{"compound": "triclinic Ca3Al3N5", "space_group": "P-1", "method": "HSE", "calculated band gap [eV]": 3.81}
{"compound": "jervisite (NaScSi2O6)", "method": "r²SCAN", "lattice thermal conductivity along a at 300 K by the Boltzmann equation in r2SCAN [W/(m K)]": 3.92, "lattice thermal conductivity along b at 300 K by the Boltzmann equation in r2SCAN [W/(m K)]": 3.75, "lattice thermal conductivity along c at 300 K by the Boltzmann equation in r2SCAN [W/(m K)]": 6.55, "free path beyond which half of the heat is carried at 300 K by the Boltzmann equation in r2SCAN [nm]": 10.2, "mean lattice thermal conductivity with one isotope of each element at 300 K by the Boltzmann equation in r2SCAN [W/(m K)]": 4.75, "share of the heat-carrying phonons' scattering that is by four-phonon collisions at 300 K by the Boltzmann equation in r2SCAN [%]": 13.6}
{"compound": "Mg2Ni2Ga", "space_group": "C2/c", "method": "r²SCAN", "net moment [μB/atom]": 0.00}
{"compound": "PbB4O7", "space_group": "Pmn21", "lab value": "density 5.85 g/cm³", "method": "HSE", "calculated least direct gap [eV]": 6.29, "density [g/cm³]": 5.86, "energy above competing phases [meV/atom]": -35}
{"compound": "Ta3B4", "space_group": "Immm", "method": "r²SCAN", "resistivity at 300 K of a square wire 8 nm wide in r2SCAN [μΩ cm]": 18.4}
{"compound": "(3 1 -1) monoclinic AgCd3Cl8 surface", "space_group": "C2/m", "method": "r2SCAN+rVV10", "surface energy [J/m2]": 0.24}
{"compound": "tetragonal MnAl3", "space_group": "I4/mmm", "method": "Meep, on r2SCAN+rVV10", "wire-grid extinction ratio at 365 nm [dB]": 35.6, "wire-grid transmittance at 365 nm [%]": 67}
{"compound": "triclinic Na5Cu3HAs4O16", "space_group": "P-1", "method": "r2SCAN+U", "density [g/cm³]": 4.00, "energy above competing phases [meV/atom]": -14}